DFT results

Task: estimate the r²SCAN result for GaRb₃F₆ (P-1).
Answer: shear modulus 7.6 GPa, Young's modulus 21.4 GPa, Poisson ratio 0.41, density 4.04 g/cm³, hydrostatic bulk modulus 38.1 GPa and universal anisotropy index 7.9

Task: estimate the r²SCAN result for MgBiO₃ (Pnma).
Answer: reflectance (450 nm) 22 %, reflectance (550 nm) 23 %, reflectance (633 nm) 21 % and reflectance (650 nm) 20 %